DFT results

Hg at the Σ7 (321)[-111] symmetric tilt grain boundary in fcc Al, substituting on the most compressed Al site, one solute atom per 1.19 nm²; r2SCAN (remark: this method missed its lab check); solute segregation energy, referenced to a substitutional site in bulk Al (negative values favour segregation): 0.01 eV